First-principles data

Ti2Nb3Co4CuGe5 (I-4m2), temperature: 300; r2SCAN meta-GGA; lattice thermal conductivity along the c axis at 300 K (BTE, r2SCAN) 12.81 W/(m K)
Y2O3 (R-3c, rhombohedral), temperature: 300, grain: 20; r2SCAN meta-GGA; lattice thermal conductivity along the c axis at 300 K (BTE, r2SCAN) 12.60 W/(m K) [observed: Y2O3 (cubic, Ia-3): thermal conductivity 14 W/(m K) (polycrystal, 300 K)]
LaCdPO (P4/nmm, tetragonal), temperature: 300; r2SCAN meta-GGA; lattice thermal conductivity along the c axis at 300 K (BTE, r2SCAN) 2.92 W/(m K)
ordered Mg0.25Cd0.75Sb2 (C222, orthorhombic), temperature: 300; r2SCAN+rVV10; lattice thermal conductivity along the c axis at 300 K (BTE, r2SCAN) 1.91 W/(m K)